First-principles data

sapphire (aluminum(III) oxide), Te_O, charge 0, atom: O with 4 Al at 1.74 to 2.07 Å, 3.9 Å from the defect by HSE06 ΔSCF on r²SCAN geometries (remark: such values missed their lab check) => O 1s core-level binding energy shift from the defect-free crystal 0.55 eV
monoclinic hafnium iodide [C2/c, monoclinic] by r²SCAN+rVV10//rev-vdW-DF2 (remark: not checked against measurements; has imaginary modes) => formation energy from the elements (from solid Hf and I₂ gas) -1.34 eV atom⁻¹
W (110), bare, tetrakis(dimethylamido)hafnium adsorbed on a full inhibitor layer of 1,2,4-triazole (bound by triazole → C2H3N3*; 2.7 per nm²), 1.48 nm² periodic slab, gas held at 10 Pa by transition-state theory on r²SCAN+rVV10 (remark: not checked against measurements; with estimated vibrations) => log10 θ_eq of the intact molecule at 250 °C, neglecting reactions -6.3
clean (110) surface of NiAl, Mo atom (in Cl3MoO; bonded to O and 3 Cl, and to Ni and Al of the surface) of reacted MoOCl4 (split into Cl3MoO (on Al and Ni) and Cl (on Al and Ni)), surface coverage 1.08 nm⁻² by r²SCAN ΔSCF on r²SCAN+rVV10 geometries (remark: its lab check passed, but had no case like this; its calibration, in a metal, may not carry over; other products may be lower; less sure for a transition metal in a compound) => Mo 3d5/2 binding energy (referenced to the Fermi level, calibrated to one measured line) 228.97 eV
Σ3 (110) twist grain boundary in diamond-cubic Ge by HSE (remark: not checked against measurements) => grain boundary energy per unit area 0.635 J/m2
gaseous ZnCl(acac)⁺, doublet, cation of: (acetylacetonato)chlorozinc by ωB97X-D3(BJ) => Zn–Cl separation 2.075 Å, centre-to-ligand Zn–O distance 2.001 Å, smallest Cl–Zn–O bond angle 135 °, largest Cl–Zn–O bond angle 136 °, angle subtended at Zn by two O atoms 89 °
h-BN [P63/mmc], interstitial Ni by HSE (remark: a lower state may be missing; less sure for a partly filled d or f shell; the host's gap may be too narrow; this method missed its lab check) => transition level ε(+/2+) measured from the VBM 0.75 eV, transition level ε(+/2+) measured down from the CBM 4.77 eV, transition level ε(0/+) measured from the VBM 2.99 eV, donor ionization energy (0/+) 2.52 eV
amorphous Ga-Zn mixed oxide with a molar Ga-to-Zn ratio of 1:1, Zn atom (bonded to 4 O at 1.85 to 2.04 Å), melt-quench model no. 1, without defects by HSE06 on r²SCAN geometries (remark: such values missed their lab check; a learned potential made the glass) => ⁶⁷Zn NQCC (C_Q) -21.2 MHz
Fe on Ga's site near the interface of amorphous SiO2 on amorphous InGaZnO4 (model 2), 4.1 Å into the amorphous InGaZnO4 from interface 1 by r²SCAN (remark: one site in one model; shallow levels aren't counted) => preferred charge state for a Fermi level at the valence band top of amorphous InGaZnO₄ 1 e, stable charge state at the CBM of amorphous InGaZnO₄ 0.00 e
N-terminated ε-TaN(101̄1) with an adsorbed layer of (CH₃)₃CN, in-plane cell area 1.96 nm² by RPBE//rev-vdW-DF2 (remark: not checked against measurements) => coverage-dependent average formation energy per adsorbate, θ = 0.5 nm⁻², relative to CH₄, NH₃ and H₂ in the gas phase 2.43 eV, coverage-dependent average formation energy per adsorbate, θ = 1.0 nm⁻², relative to CH₄, NH₃ and H₂ in the gas phase 2.41 eV, coverage-dependent average formation energy per adsorbate, θ = 1.5 nm⁻², relative to CH₄, NH₃ and H₂ in the gas phase 2.42 eV, coverage-dependent average formation energy per adsorbate, θ = 2.0 nm⁻², relative to CH₄, NH₃ and H₂ in the gas phase 2.46 eV, coverage-dependent average formation energy per adsorbate, θ = 2.6 nm⁻², relative to CH₄, NH₃ and H₂ in the gas phase 2.63 eV, coverage-dependent average formation energy per adsorbate, θ = 3.1 nm⁻², relative to CH₄, NH₃ and H₂ in the gas phase 2.76 eV
N_O in amorphous In-Ga-Zn-O (In:Ga:Zn = 1:1:4), O site originally coordinated by two Zn at 1.97 and 1.97 Å and two In at 2.08 and 2.48 Å by HISS (remark: a learned potential made the glass; not checked against measurements, and a related check on crystals missed; one site in one model) => reaction energy E_r for occupying the vacant O site from ½N₂ (charge state going from 0 to -1, electron chemical potential at the CBM, negative if downhill) 0.63 eV, reaction energy E_r for occupying the vacant O site from ½N₂ (charge state going from +2 to -1, electron chemical potential at the CBM, negative if downhill) -0.36 eV
HNMe2 adsorbed on bare Co(0001), coverage 1.19 per nm², intact by rev-vdW-DF2 (remark: the same calculation in r2SCAN+rVV10 missed its lab check) => E_ads (negative for stable adsorption) -1.10 eV
cubic LuCu₅, geometry optimized at the r²SCAN level by PBEsol + Boltzmann transport with a constant mean free path (remark: not checked against measurements) => transverse ordinary magnetoresistance Δρ/ρ_0 (three-axis mean, B × mean free path = 100 T·nm) 4.4 %, transverse ordinary magnetoresistance Δρ/ρ_0 (three-axis mean, B × mean free path = 1000 T·nm) 79 %, longitudinal orbital magnetoresistance Δρ/ρ at Bℓ = 100 T nm, averaged over three axes 2.4 %, longitudinal orbital magnetoresistance Δρ/ρ at Bℓ = 1000 T nm, averaged over three axes 36 %
cubic indium monophosphide [F4̄3m, cubic], Pᵢ, charge +2, spin 1/2, about C3v symmetry, nucleus: In with 4 P at 2.53 to 2.75 Å, 5.04 Å from the atom with the most spin, mean of 3 alike by DD-PBE0 on HSE06 geometries (remark: this charge is never the stable one; the isotropic part lacks core polarization) => A_iso(¹¹⁵In) 9.39 MHz, axial hyperfine parameter b for indium-115 (with A∥ = a + 2b) 2.25 MHz
gaseous WS3, name: tungsten trisulfide by CCSD(T)//ωB97X-D3(BJ) (remark: not checked against measurements; lacks the spin-orbit correction) => vertical detachment energy (VDE) of the anion 4.28 eV
elementary step SiH₂F* → SiH₂* + F* on the Si-terminated (011) surface of IrSi (axes b < a < c) by r²SCAN+rVV10//rev-vdW-DF2 (remark: not checked against measurements) => reaction energy for separately adsorbed reactants and products -0.37 eV